Computed values

## heavily doped InGaZnO4 (R3m) in which 1.4×10²¹ selenium atoms per cm³ replace 11.1% of the gallium atoms, crystal with separate Ga and Zn layers, neutral dopants in a periodic supercell, undoped r2SCAN lattice parameters, Cs site symmetry, without SOC
HSE06 on r2SCAN geometries results
remark: not checked against measurements; another form is close in energy, and other methods may prefer it
computed mean energy of the lowest majority-spin impurity band in the gap (above the valence band edge): 0.21 eV
computed bottom of the lowest majority-spin impurity band in the gap (above the valence band edge): 0.02 eV
computed top of the lowest majority-spin impurity band in the gap (above the valence band edge): 0.24 eV
filling of the lowest majority-spin impurity band in the gap: 100 %
share on Se of the lowest majority-spin impurity band in the gap: 14 %
share on Se's neighbors of the lowest majority-spin impurity band in the gap: 54 %

## 4H-SiC (P63mc) doped with 7.6×10²⁰ cm⁻³ Mn (1.56% of the Si sublattice), neutral impurity under periodic boundary conditions, cubic-like (k) site surrounded by 4 C, site-symmetry group 3m, cell held at the undoped r2SCAN lattice, without spin-orbit coupling
HSE06 on r2SCAN geometries results
remark: not checked against measurements; another form is close in energy, and other methods may prefer it
computed mean energy of the lowest majority-spin impurity band in the gap (above the valence band edge): 1.36 eV
computed bottom of the lowest majority-spin impurity band in the gap (above the valence band edge): 1.16 eV
computed top of the lowest majority-spin impurity band in the gap (above the valence band edge): 1.52 eV
filling of the lowest majority-spin impurity band in the gap: 50 %
share on Mn of the lowest majority-spin impurity band in the gap: 38 %
share on Mn's neighbors of the lowest majority-spin impurity band in the gap: 31 %